Computed values

YWN3 in P21/m by DFT (PBEsol) => theoretical band gap 1.37 eV
Al₃Zn₂Sn in P4/mmm, #123 by r2SCAN meta-GGA => density of states within about 0.2 eV of the Fermi level 0.404 states/eV per atom
HfPdCuIn in F-43m, #216 by HSE06 hybrid DFT => elastic constant C44 81.24 GPa, Poisson's ratio (Hill average) 0.351
HgTe in F-43m, -1.5% biaxial strain in the (001) plane by DFT-LDA => energy relative to the unstrained cell 1.990 meV/atom, mean in-plane stress, positive in tension -0.631 GPa
TaIrGe in F-43m, #216 by r2SCAN meta-GGA => hole mass (harmonic mean over directions) 0.641 m_e, shear modulus (Hill average) 86.41 GPa, Young's modulus (Hill average) 228.9 GPa, elastic constant C11 300.6 GPa, elastic constant C12 175.7 GPa
CsRbTeF6 in P3 by r2SCAN+SOC => energy of formation -2.64 eV per atom
YTiRuAg in P4mm, #99 by DFT (PBEsol) => lowest optical phonon at the zone centre (negative if imaginary) 94.44 cm⁻¹, resistivity from phonons at 300 K (in the basal plane) 34.85 μΩ cm, resistivity from phonons at 300 K (along c) 41.24 μΩ cm, electron-phonon coupling constant λ 0.525, electrons' mean free path at 300 K 3.467 nm
Sc2ZnGeO6 in R3, +3.6% shear strain between [11-20] and [1-100] by DFT (PBEsol) => lowest optical phonon at the zone centre (negative if imaginary) 103.1 cm⁻¹, mean electronic relative permittivity 4.717, long-wavelength refractive index (mean over directions) 2.172